Relaxed structures from a DFT study of interstitial O in La2O3 (P-3m1)

They can include metastable forms and reference structures, such as a clean host or a free molecule. Learned potentials proposed many of the starting structures, and made any amorphous part.

A periodic cell (La48O73, charge -1, net moment 1 μB), relaxed in HSE06:
121
Lattice="0 13.6321 0 11.8057 -6.816 0 0 -6.816 -12.254" pbc="T T T"
O 7.875 -6.843 -12.252
O 0.048 -6.775 -12.243
O 7.929 0.011 -12.238
O 1.913 3.415 -12.25
La 5.904 -7.975 -10.751
La 9.847 -7.968 -10.753
La 1.97 -1.144 -10.751
La 3.855 2.271 -10.779
La 1.916 5.71 -10.769
La 3.947 -4.553 -10.744
La 7.867 -4.6 -10.744
La 0.018 -4.519 -10.734
La 11.776 -4.519 -10.742
La 5.952 -1.161 -10.745
La 9.785 -1.09 -10.69
La 7.875 2.209 -10.703
O 5.815 1.144 -10.202
O 7.881 -9.093 -10.116
O 1.974 -5.661 -10.084
O 5.897 -5.709 -10.083
O 9.839 -5.695 -10.084
O 7.888 -2.373 -10.134
O -0.001 -2.262 -10.068
O 3.924 -2.286 -10.126
O 11.787 -2.263 -10.091
O 1.906 1.116 -10.114
O 9.903 1.187 -10.079
O 3.897 4.563 -10.138
O 3.867 2.236 -8.41
O 11.793 -11.354 -8.263
O 5.882 -7.974 -8.307
O 9.85 -7.934 -8.296
O 3.931 -4.562 -8.308
O 7.865 -4.556 -8.292
O 11.797 -4.544 -8.293
O 5.829 -1.258 -8.338
O 9.898 -1.173 -8.264
O 1.957 -1.144 -8.304
O 7.835 2.353 -8.274
O 1.931 5.711 -8.333
La 5.926 1.018 -7.795
La 7.868 -2.237 -7.694
La 1.966 1.125 -7.666
La 9.762 1.112 -7.669
La 3.864 4.546 -7.741
La 7.9 4.592 -7.674
La 11.797 -9.089 -7.634
La 5.891 -5.693 -7.634
La 9.832 -5.663 -7.639
La 3.897 -2.306 -7.649
La 0.014 4.538 -7.637
La 1.946 7.962 -7.643
O 5.396 3.059 -6.504
O 7.846 -6.776 -6.095
O 11.801 -6.817 -6.11
O 1.971 -3.408 -6.121
O 5.877 -3.432 -6.097
O 9.845 -3.432 -6.096
O 3.92 -0.044 -6.13
O 7.866 -0.028 -6.135
O 1.983 3.418 -6.149
O 9.843 3.428 -6.077
O 0.044 6.8 -6.102
O 3.951 6.855 -6.107
O 6.411 3.739 -5.761
La 9.853 -7.954 -4.577
La 11.792 -4.554 -4.615
La 3.945 -4.519 -4.597
La 7.877 -4.516 -4.606
La 9.856 -1.159 -4.621
La 1.97 -1.136 -4.608
La 5.907 -1.112 -4.628
La 3.905 2.258 -4.585
La 1.992 5.683 -4.621
La 0.02 9.078 -4.623
La 7.955 2.265 -4.531
La 5.936 5.784 -4.487
O 7.868 -2.26 -3.957
O 1.961 1.131 -3.956
O 5.916 1.168 -3.962
O 0.015 4.532 -3.974
O 3.979 4.554 -3.952
O 1.989 7.951 -3.955
O 9.833 -5.677 -3.939
O 3.939 -2.254 -3.943
O 9.89 1.103 -3.944
O 5.907 8.028 -3.873
O 0.012 11.352 -3.948
O 7.924 4.583 -3.836
O 9.842 -1.155 -2.189
O 1.969 -1.129 -2.165
O 5.907 -1.11 -2.187
O 0.005 2.269 -2.19
O 3.926 2.28 -2.158
O 1.974 5.669 -2.199
O 0.014 9.079 -2.187
O 7.885 -4.525 -2.141
O 7.905 2.257 -2.14
O 5.917 5.724 -2.079
O 9.88 5.694 -2.129
O 3.923 9.113 -2.139
La 9.849 -5.667 -1.498
La 7.868 -2.258 -1.51
La 3.948 -2.242 -1.517
La 1.96 1.139 -1.508
La 9.881 1.113 -1.502
La 5.901 1.153 -1.521
La 0.004 4.536 -1.53
La 7.914 4.546 -1.47
La 3.937 4.557 -1.501
La 1.973 7.934 -1.525
La 5.903 8.015 -1.456
La 0.012 11.339 -1.505
O 5.894 -3.363 -0.05
O 9.888 -3.398 -0.01
O 3.938 0.02 -0.025
O 11.774 -0.028 -0.045
O 1.952 3.422 -0.019
O 5.903 3.373 -0.01
O 9.876 3.366 -0.033
O 3.842 6.817 -0.036

A periodic cell (La48O73, charge -1, net moment 1 μB), relaxed in HSE06:
121
Lattice="0 13.6321 0 11.8057 -6.816 0 0 -6.816 -12.254" pbc="T T T"
O 3.932 -6.815 -12.22
O 11.804 -6.839 -12.224
O 1.931 -3.38 -12.185
O 5.943 -3.339 -12.224
O 7.865 0.022 -12.249
O 11.755 0.011 -12.198
O 1.954 3.331 -12.199
La 5.896 -7.939 -10.76
La 7.868 -4.521 -10.76
La 9.844 -7.953 -10.729
La 0.005 -4.555 -10.745
La 3.931 -4.534 -10.746
La 1.95 -1.158 -10.716
La 5.91 -1.129 -10.727
La 9.845 -1.123 -10.733
La 0.017 2.251 -10.728
La 3.917 2.274 -10.743
La 7.865 2.281 -10.734
La 1.966 5.663 -10.741
O 7.868 -9.078 -10.086
O 11.792 -9.096 -10.057
O 1.973 -5.693 -10.092
O 5.905 -5.66 -10.104
O 9.834 -5.684 -10.095
O 3.94 -2.268 -10.072
O 7.872 -2.254 -10.072
O 1.972 1.114 -10.055
O 9.819 1.142 -10.075
O 5.903 1.152 -10.075
O 0 4.528 -10.091
O 3.938 4.54 -10.089
O 11.804 -11.379 -8.312
O 5.9 -7.93 -8.328
O 9.843 -7.948 -8.288
O 3.931 -4.549 -8.31
O 7.885 -4.536 -8.326
O 1.966 -1.157 -8.278
O 5.897 -1.123 -8.289
O 9.858 -1.143 -8.309
O 0.003 2.261 -8.297
O 3.933 2.274 -8.293
O 7.872 2.288 -8.292
O 1.968 5.663 -8.307
La 5.922 -5.658 -7.667
La 9.833 -5.68 -7.654
La 9.832 1.122 -7.65
La 7.854 4.565 -7.655
La 1.96 7.944 -7.655
La 0.003 -2.296 -7.623
La 3.94 -2.284 -7.636
La 7.866 -2.261 -7.638
La 1.975 1.123 -7.623
La 5.906 1.153 -7.641
La 0.006 4.534 -7.649
La 3.954 4.541 -7.64
O 7.873 -6.793 -6.159
O 1.927 -3.478 -6.161
O 5.941 -3.437 -6.198
O 3.938 -0.002 -6.156
O 7.923 -0.011 -6.186
O 5.918 3.485 -6.185
O 9.838 -3.409 -6.122
O 0.006 0.016 -6.104
O 1.947 3.389 -6.111
O 9.872 3.408 -6.123
O 0.006 6.794 -6.134
O 3.936 6.794 -6.128
La 9.87 -7.935 -4.611
La 3.929 -4.629 -4.634
La 7.867 -4.527 -4.62
La 11.798 -4.544 -4.607
La 5.84 -1.094 -4.612
La 9.829 -1.141 -4.618
La 7.945 2.316 -4.636
La 1.963 5.646 -4.609
La 5.906 5.673 -4.621
La 0.019 9.082 -4.611
La 2.032 -1.134 -4.531
La 3.956 2.219 -4.534
O 3.937 -2.43 -4.055
O 6.035 1.224 -4.06
O 9.836 -5.671 -3.953
O 7.848 -2.255 -3.982
O 9.852 1.126 -3.956
O 3.943 4.544 -3.965
O 7.887 4.57 -3.968
O 5.919 7.95 -3.962
O 0.005 11.35 -3.96
O 11.796 -2.284 -3.948
O 1.938 1.148 -3.923
O 1.958 7.921 -3.948
O 3.944 -0.005 -3.056
O 7.881 -4.533 -2.181
O 5.934 -1.15 -2.205
O 9.841 -1.145 -2.176
O 11.79 2.246 -2.16
O 7.866 2.282 -2.169
O 1.952 5.682 -2.167
O 5.912 5.71 -2.181
O 9.826 5.69 -2.173
O 3.928 9.087 -2.164
O 1.836 -1.223 -2.071
O 0.023 2.254 -2.146
O 3.932 2.428 -2.076
La 3.914 -2.22 -1.594
La 5.839 1.134 -1.597
La 9.848 -5.676 -1.511
La 7.88 -2.273 -1.521
La 2.03 1.094 -1.517
La 9.807 1.119 -1.518
La 0.004 4.527 -1.508
La 7.852 4.549 -1.518
La 11.732 4.5 -1.493
La 3.943 4.627 -1.495
La 1.965 7.958 -1.507
La 5.909 7.985 -1.52
O 5.924 -3.39 -0.017
O 9.838 -3.407 -0.007
O 7.866 -0.017 -0.025
O 9.806 3.408 -0.005
O 3.936 6.837 0
